DFT results

According to DFT-PBEsol, InGa2AlO6 [C2/c] has a heat of formation of -2.1 eV per atom.
According to r²SCAN+rVV10, a neutral calcium antisite on the tungsten site in CaW2B6 [Immm] (27-atom cell) has an electronic DOS in a window of about ±0.4 eV centered on the Fermi energy of 0.218 states/eV per atom.
At the HSE03 level, a substitutional vanadium impurity at the tungsten site in W3Ru [Pm-3n] (1 in 24) shows an electronic DOS in a window of about ±0.4 eV centered on the Fermi energy of 0.804 states/eV per atom.
According to DFT-PBEsol, a substitutional cobalt impurity at the iron site in a sheet of YFeF6 (25% Co) has a calculated energy separation between the highest filled and lowest empty states of 0.076 eV.
According to rVV10, InSbSe3 [Cmc21] (remark: doubtful: the gap is so narrow that the bands may be inverted) has an effective mass of electrons of 0.22 m_0.
At the r²SCAN+SOC level, TaGa2Al [I4/mmm] shows a heat of formation of -0.2 eV per atom.
At the DFT (LDA) level, a substitutional antimony impurity at the tin site (4-fold site) in Pt2AgSn4 [R-3m] (1 in 16) shows an electronic DOS in a window of about ±0.4 eV centered on the Fermi energy of 0.364 states/eV per atom.
At the DFT-r2SCAN level, a substitutional niobium impurity at the titanium site in TiVAl2 [P4/mmm] (1 in 9) shows an electronic DOS in a window of about ±0.4 eV centered on the Fermi energy of 0.680 states/eV per atom.
At the DFT-r2SCAN level, a neutral Ti-on-Ta antisite in Ti5TaIr2 [P-4m2] (32-atom cell) shows an average outward relaxation of the first-neighbor shell around the defect of -0.010 Å and a maximum host-atom displacement of 0.017 Å.
At the PET-OMat-S (machine-learned potential) level, the Ni3Si4(010) surface [C2/m] (7.2 Å film) shows a surface energy γ of 1.6 J/m2.
According to DFT-HSE06, the HoOH(110) surface [F-43m] (9.2 Å film) has an electron affinity χ of 1.0 eV.
At the DFT-PBEsol level, the HgAlSCl(11-20) surface [P3m1] (3.6 Å film) shows a surface energy γ of 0.2 J/m2.
According to DFT-r2SCAN, a substitutional nickel impurity at the manganese site (3-fold site) in Mn3ZnC2 [P63/mmc] (1 in 24) has an a of 2.886 Å, a cell parameter along the c axis of 17.35 Å, a doped-site bond distance d_avg, averaged over the 3 nearest neighbours of 1.959 Å and a volume change per atom of -0.399 %.
According to DFT (LDA), HfPt5Pb2 [I4/mmm] (remark: doubtful: it includes the strain energy of another functional's geometry) has a heat of formation of -0.3 eV per atom.
At the DFT-r2SCAN level, a (10-10) film of MgLaPd2Ge2 (about 8 Å thick (on the ordered crystal's own axes), with Ni for the outermost Pd) shows a work function Φ of 3.7 eV.
At the HISS level, Sr2Mg6Zn3 [P31m] shows an electronic DOS in a window of about ±0.4 eV centered on the Fermi energy of 0.515 states/eV per atom.
According to DFT (LDA), a neutral Ag vacancy (site 1 of 4) in Ag2Al [Cm] (36-atom cell, Al-rich) (remark: doubtful: it includes the strain energy of another functional's geometry) has a formation energy of 1.1 eV.
At the r²SCAN+D3(BJ)-ATM level, a substitutional sulfur impurity at the oxygen site (site 1 of 2) in ZnTa2O6 [P42/mnm] (2.08% S) shows a calculated width of the largest electronic gap close to E_F of 2.740 eV and a calculated energy separation between the highest filled and lowest empty states of 2.740 eV. Experiment gives undoped ZnTa2O6 (Pbcn) a band gap of 4.36 eV.
At the r²SCAN+rVV10 level, a neutral sulfur vacancy (site 2 of 2) in ordered PbS0.75Se0.25 [R-3m] (32-atom cell) shows a total magnetization of the cell of 0.000 μ_B and a maximum atom-resolved spin moment of 0.000 μ_B.
At the DFT-r2SCAN level, a neutral gallium vacancy in VMnCo4Ga2 [R-3m] (32-atom cell) (remark: doubtful) shows an average outward relaxation of the first-neighbor shell around the defect of -0.062 Å and a maximum host-atom displacement of 0.078 Å.
According to DFT-r2SCAN, the Ti3Ru(010) surface [Cmcm] (8.8 Å film) has a nearest-neighbor distance averaged over all atoms of 2.597 Å, a height difference between the highest and lowest nuclei in the film of 6.544 Å and a minimum distance between any two atoms of 2.558 Å.
At the DFT-PBEsol level, a neutral O vacancy (site 1 of 2) in Ca2VO3 [Immm] (36-atom cell) shows a total magnetization of the cell of 0.000 μ_B and a maximum atom-resolved spin moment of 2.195 μ_B.
At the DFT-HSE06 level, a (001) film of NbGaF6 (about 13 Å thick (on the ordered crystal's own axes), with Cl for the outermost F) shows an ionization potential of 7.8 eV.
According to DFT-r2SCAN, a neutral tungsten antisite on the molybdenum site in TaNb2W4Mo [Pmmm] (32-atom cell) has an electronic DOS in a window of about ±0.4 eV centered on the Fermi energy of 0.510 states/eV per atom.
At the PBEsol+DMFT level, Rh substituting for Be in BeTe [F-43m] (1 in 27) shows a largest long-lived d-shell local moment in the paramagnetic state of 1.794 μ_B and a largest unscreened (instantaneous) d-shell local moment of 1.979 μ_B.
According to DFT-PBEsol, the MgFeRhPt(110) surface [F-43m] (4.3 Å film) has a work function Φ of 4.4 eV.
According to vdW-DF, a substitutional iridium impurity at the rhodium site in CrRh2Se4 [P-1] (1 in 8) (remark: doubtful: it includes the strain energy of another functional's geometry) has a substitution energy of 0.8 eV.
According to DFT-HSE06, a substitutional iodine impurity at the tellurium site in a sheet of GeTiTe3 (1 in 24) (remark: doubtful: the cells may be in different spin or electronic states, so their differences needn't come from the stated change) has a substitution energy of 3.9 eV.
At the HISS level, a substitutional germanium impurity at the bismuth site in BiInO3 [Pnma] (1 in 8) shows a calculated width of the largest electronic gap close to E_F of 2.668 eV, a calculated energy separation between the highest filled and lowest empty states of 2.668 eV, a total magnetization of the cell of 1 μ_B and a maximum atom-resolved spin moment of 0.174 μ_B.
At the DFT-PBEsol level, a substitutional sulfur impurity at the bromine site in a sheet of LaBrI2 (1 in 8) shows an electron affinity χ of 5.9 eV.
According to DFT-PBEsol, Cu2Sb-type MnAlGe [P4/nmm] has a K_0 of 137 GPa.
According to DFT-HSE06, P substituting for Se (site 4 of 4) in Pb5Sn2Se7 [C2/m] (1 in 14) has a calculated energy separation between the highest filled and lowest empty states of 0.000 eV.